Computed values

| Crystal | Space group | Theory | Enthalpy of formation [eV/atom] |
|---|---|---|---|
| monoclinic InScGe2O7 | C2, monoclinic | MACE-MPA-0+D3(BJ) (machine-learned potential) | -2.3 |